Task: estimate the r²SCAN+D3(BJ) result for a Sb dopant on a Ta site (site 3 of 4) in Ta4MoSe10 (Cm) (sublattice concentration 1/12) (remark: doubtful: a label or description may not fit the structure that was computed).
Answer: mean distance between the dopant and its 6 nearest neighbours 2.802 Å

Task: estimate the DFT-r2SCAN result for a Si dopant on a Ga site (6-fold site) in YSc5Ga2N8 (Cm) (sublattice concentration 1/6) (remark: doubtful: a label or description may not fit the structure that was computed).
Answer: mean distance between the dopant and its 6 nearest neighbours 2.145 Å